{"compound": "tetragonal sodium mercury tin sulfide (Na₂HgSnS₄)", "space_group": "I4̄", "method": "r²SCAN", "volume per atom [Å3/atom]": 27.0}
{"compound": "monoclinic dysprosium bismuth oxide (Dy₃BiO₃)", "space_group": "C2/m", "method": "r2SCAN+rVV10", "volume per atom [Å3/atom]": 18.5}
{"compound": "cubic erbium dialuminide (ErAl₂)", "space_group": "Fd3̄m", "system": "(311) facet", "method": "r²SCAN", "work function [eV]": 3.71}
{"compound": "tetragonal zirconium zinc antimonide (Zr₂ZnSb₃)", "space_group": "P4̄m2", "method": "r²SCAN", "minimum anti-site pair energy [eV]": 0.95}
{"compound": "tetragonal magnesium zinc oxide (MgZnO₂)", "space_group": "I4₁/amd", "method": "r²SCAN", "net spin moment [μB/atom]": 0.00}
{"compound": "monoclinic magnesium zirconium oxide (Mg₂Zr₃O₈)", "space_group": "C2/m", "method": "r²SCAN", "incompressibility [GPa]": 126}
{"compound": "Gd2OsAg", "space_group": "Fm-3m", "method": "r²SCAN", "incompressibility [GPa]": 101}
{"compound": "orthorhombic intermetallic SrCuSn₃", "space_group": "Cmmm", "method": "r²SCAN", "formation energy [eV/atom]": -0.36}
{"compound": "orthorhombic gallium monoxide (GaO)", "space_group": "Imm2", "method": "r²SCAN", "volume per atom [Å3/atom]": 15.3}
{"compound": "Na2TeO3", "space_group": "P21/c", "method": "HSE", "calculated bandgap [eV]": 4.33}
{"compound": "La2HgSb4", "space_group": "P-4m2", "method": "r2SCAN+rVV10", "remark": "with most of the surface rearranged", "elongation of the equilibrium crystal habit": 1, "flatness of the equilibrium crystal habit": 1, "Wulff-averaged surface energy [J m-2]": 0.80, "E_form (5 nm NP) [eV/atom]": -0.704, "sphericity of the Wulff shape": 0.94}
{"compound": "triclinic Hg₈Cd₇TaTe₈S₈", "space_group": "P1", "method": "r2SCAN+rVV10", "volume per atom [Å3/atom]": 29.9}